Simulation summary

Q: What does r²SCAN+rVV10//rev-vdW-DF2 give for AlF3 adsorbed on the (100) facet of NiAl with Al as the terminating layer (remark: the same calculation in rev-vdW-DF2 missed its lab check)?
A: The E_ads (negative if bound) is -3.11 eV and the ΔE_f (vs. Al(s), HF(g), H2(g)) is -6.90 eV.

Task: estimate the r²SCAN+rVV10 result for Si2H6/GaN(10-10), clean surface (undissociated, 1.01 molecules/nm²) (remark: not checked against measurements; at best metastable, as a reacted form is lower in r2SCAN+rVV10).
Answer: adsorption energy E_ads (negative = exothermic) -0.74 eV

Task: estimate the RPBE//rev-vdW-DF2 result for CH3CH(CH3)OH(ads) on Mo(110) with an initial EtCp coverage of 2.3 per nm² (lateral cell area: 1.75 nm²) (remark: the same calculation in rev-vdW-DF2 missed its lab check on clean surfaces).
Answer: E_ads (negative if bound) 0.45 eV

Q: What does ωB97M-V//r²SCAN+rVV10 give for RuO4 adsorbed on fluorinated rutile SnO2(110), with 4.7 terminal F and 4.7 bridging F per nm² (coverage 0.78 per nm², intact) (remark: not checked against measurements; depends on the slab's thickness)?
A: The adsorption energy E_ads (negative = exothermic) is -0.44 eV.

Q: What does RPBE//rev-vdW-DF2 give for RuF3 adsorbed on the Al/Ru-terminated RuAl(110) surface (remark: the same calculation in rev-vdW-DF2 missed its lab check)?
A: The E_ads (negative if bound) is -4.05 eV and the ΔE_f (vs. Ru(s), HF(g), H2(g)) is -0.28 eV.

Q: What does rev-vdW-DF2 give for Ir(acac)3 adsorbed on Ir(211) precovered with 5.5 NH per nm² (1.82 nm² cell, acac: acetylacetonate) (remark: this method missed its lab check on clean surfaces; the layer rearranges into a higher form than its reference, and a lower one may exist; the search may have missed a lower arrangement of the layer)?
A: The E_ads (negative if bound) is -1.30 eV and the change in adsorption energy relative to the clean surface (positive = weaker binding) is 1.93 eV.

Task: estimate the rev-vdW-DF2 result for O2 adsorbed on the (10-15) face of ruthenium already covered with 1.8 cyclopentadienyl ligands per square nanometer (lateral cell area: 1.69 nm²) (remark: this method missed its lab check on clean surfaces; the program warned about an electronic state; an adsorbed state may be short-lived; only a state on top of the layer, and a chemisorbed one may have been missed; it may split as it lands).
Answer: E_ads (negative if bound) -0.21 eV

Q: What does rev-vdW-DF2 give for RhCl(CO)2 adsorbed on Rh(100) (remark: this method missed its lab check; some starts fell apart, so it may be short-lived)?
A: The E_ads (negative if bound) is -4.02 eV and the formation energy w.r.t. Rh(s) + CH4(g) + H2O(g) + HCl(g) + H2(g) is 1.02 eV.

Task: estimate the rev-vdW-DF2 result for Ni(iPr-amd)2 adsorbed on Ni/Si-terminated NiSi(111) precovered with 3.9 Cl per nm² (1.54 nm² cell, iPr-amd: N,N'-diisopropylacetamidinate) (remark: this method missed its lab check on clean surfaces; the surface itself rearranges; the layer rearranges into a higher form than its reference, and a lower one may exist; an adsorbed state may be short-lived; the search may have missed a lower arrangement of the layer).
Answer: E_ads (negative if bound) -2.28 eV

Task: estimate the optB88-vdW//rev-vdW-DF2 result for SiH3Cl* on Mo3Si(110) (Si-terminated) with 5.9 I per nm² pre-adsorbed (lateral cell area: 1.35 nm²) (remark: the same calculation in rev-vdW-DF2 missed its lab check on clean surfaces).
Answer: E_ads (negative if bound) -0.30 eV

Task: estimate the RPBE//rev-vdW-DF2 result for WF6* on CH3-precovered Si-terminated t-WSi2(112) (4.8 CH3 per nm²) (lateral cell area: 1.24 nm²) (remark: the same calculation in rev-vdW-DF2 missed its lab check on clean surfaces).
Answer: E_ads (negative if bound) -0.01 eV

Q: What does optB88-vdW//rev-vdW-DF2 give for Si2H6* on NbSi2(10-12) (Si-terminated) with 9.1 Cl per nm² pre-adsorbed (lateral cell area: 1.53 nm²) (remark: the same calculation in rev-vdW-DF2 missed its lab check on clean surfaces; the surface itself rearranges; the layer rearranges into a lower form than its reference; an adsorbed state may be short-lived; it may split as it lands; the layer has a lower arrangement that the search missed; the search may have missed a lower arrangement of the layer; may include a further rebuilding of the surface)?
A: The E_ads (negative if bound) is -0.44 eV.

Task: estimate the ωB97M-V//r²SCAN+rVV10 result for HNMe2 adsorbed on GaAs(100)-(2×2), ending in As dimers with one H each (undissociated, 0.78 molecules/nm²) (remark: not checked against measurements).
Answer: adsorption energy E_ads (negative = exothermic) -0.54 eV

Q: What does RPBE//rev-vdW-DF2 give for Al(CH3O)I2 adsorbed on the ZrAl3(110) surface, D0₂₃ structure, Al-terminated (remark: the same calculation in rev-vdW-DF2 missed its lab check)?
A: The E_ads (negative if bound) is -1.94 eV and the formation energy w.r.t. Al(s) + CH4(g) + H2O(g) + HI(g) + H2(g) is -3.08 eV.

Q: What does r²SCAN+rVV10 give for adsorbed methanol (MeOH) on the bare (100) facet of NiO (undissociated, 0.73 molecules/nm²) (remark: not checked against measurements; no Hubbard U)?
A: The adsorption energy E_ads (negative = exothermic) is -0.87 eV.

Q: What does rev-vdW-DF2//r²SCAN+rVV10 give for CH4/α-cristobalite SiO2(101) with 4.9 Si–H nm⁻² (undissociated, 0.61 molecules/nm²) (remark: not checked against measurements)?
A: The adsorption energy E_ads (negative = exothermic) is -0.12 eV.

Task: estimate the RPBE-D3//r²SCAN+rVV10 result for N2 adsorbed on fluorinated rutile TiO2(110), with 5.2 terminal F and 5.2 bridging F per nm² (coverage 0.87 per nm², intact) (remark: not checked against measurements; depends on the slab's thickness; the surface is metastable, as it has a lower form).
Answer: adsorption energy E_ads (negative = exothermic) -0.12 eV

Task: estimate the RPBE//rev-vdW-DF2 result for CH3CHCH2 adsorbate on the Si-terminated (011) surface of IrSi (axis setting b < a < c) precovered with 5.1 Cl atoms per nm² (lateral cell area: 1.57 nm²) (remark: the same calculation in rev-vdW-DF2 missed its lab check on clean surfaces).
Answer: E_ads (negative if bound) 0.82 eV and change in adsorption energy relative to the clean surface (positive = weaker binding) 1.07 eV

Q: What does rev-vdW-DF2 give for I adatom added to Co/Si-terminated CoSi(100) precovered with I at 5.1 nm⁻² (lateral cell area: 1.17 nm²) (remark: this method missed its lab check on clean surfaces; the layer rearranges into a higher form than its reference, and a lower one may exist; the search may have missed a lower arrangement of the layer)?
A: The E_ads (negative if bound) is -1.42 eV and the change in adsorption energy relative to the clean surface (positive = weaker binding) is 1.29 eV.

Q: What does ωB97M-V//r²SCAN+rVV10 give for XeF2 adsorption on clean Ia-3 In2O3(111) (undissociated, 0.56 molecules/nm²) (remark: not checked against measurements; at best metastable, as a reacted form is lower in r2SCAN+rVV10)?
A: The adsorption energy E_ads (negative = exothermic) is -0.90 eV.

Task: estimate the RPBE-D3//r²SCAN+rVV10 result for SiH(NMe2)3 adsorbed on Ge(100)-(2×1), with one OH and one H on each dimer, and every OH on the same side of the row (coverage 0.78 per nm², intact) (remark: not checked against measurements; at best metastable, as a reacted form is lower in r2SCAN+rVV10).
Answer: adsorption energy E_ads (negative = exothermic) -0.71 eV

Q: What does rev-vdW-DF2//r²SCAN+rVV10 give for CF adsorbed on bare monoclinic ZrO2(-111) (coverage 0.75 per nm², intact) (remark: not checked against measurements; at best metastable, as a reacted form is lower in r2SCAN+rVV10; a bond of the surface opens)?
A: The adsorption energy E_ads (negative = exothermic) is -2.51 eV.

Q: What does rev-vdW-DF2 give for Al(C2H5)3(ads) on Al3Ti(110) (Al-term., 2.9 N(CH3)2/nm² preadsorbed) (lateral cell area: 1.4 nm²) (remark: this method missed its lab check on clean surfaces; it may split as it lands)?
A: The E_ads (negative if bound) is -0.76 eV.

Task: estimate the optB88-vdW//rev-vdW-DF2 result for Al(iPr-amd)(CH3)2 adsorbed on Al/Cu-terminated η2-CuAl(001) (axes b < c < a) (iPr-amd: N,N'-diisopropylacetamidinate) (remark: the same calculation in rev-vdW-DF2 missed its lab check).
Answer: E_ads (negative if bound) -1.50 eV and reaction energy to form it from solid aluminum and gaseous CH4, NH3 and H2 4.86 eV